Simulation summary

At the PBE linear response, mean field level, tetragonal Ca₂MgFeSn₂ intermetallic in P4/nmm, #129 (transition: Néel) shows a mean-field Néel temperature by linear response of 327 K.
At the r²SCAN+U+rVV10 level, trigonal LiNiPO₄·3H₂O in P3, #143 shows a calculated least direct gap of 4.77 eV.
According to DFT (PBE), rhombohedral potassium arsenide K₃As₇ in R3m, #160 has a formation energy of -0.33 eV per atom.
According to DFT (r2SCAN), HfNi4Pt in F-43m has a largest atomic moment of 0.36 μB, a magnetisation of 0.20 T, a size of the spin polarisation at Fermi level of 44 % and a lead of parallel spins over the best other order of 8 meV per magnetic atom.